First-principles data

rev-vdW-DF2 on r2SCAN+rVV10 geometries predicts that one N2 molecule in Zr₂Al₂O₇ in the amorphous state (deepest energy well in a single cell, centered 1.86 Å from the closest atom of the undisturbed matrix, with a closest contact of 2.28 Å between N and O) (remark: not checked against measurements; a learned potential made the glass; for the intact gas, which may also react with the glass) has an insertion energy (from the gas phase, negative when bound) of 2.65 eV.